{"formula": "surface reaction RuCl(CO)3_ads → Ru(CO)3_ads + Cl_ads on single-crystal Ru(0001)", "xc": "RPBE//rev-vdW-DF2", "activation energy from the adsorbed reactant [eV]": 0.03}
{"formula": "surface reaction BH2_ads → BH_ads + H_ads on single-crystal Mo(110)", "xc": "rev-vdW-DF2", "remark": "this method missed its lab check", "activation energy from the adsorbed reactant [eV]": 0.41}